Simulation summary

* Hf on In's site with added H near the interface of amorphous HfO2 on amorphous In2O3, 3.0 Å into the amorphous In2O3 from interface 1: DFT (r2SCAN) (remark: one site in one model; not checked against measurements) energy to release H to an interstitial site 4.9 Å into amorphous In₂O₃, Fermi level at mid-gap of amorphous In₂O₃ -0.29 eV, Eb (positive if bound) vs. interstitial H 4.9 Å into amorphous In₂O₃, EF at the conduction band minimum of amorphous In₂O₃ -0.29 eV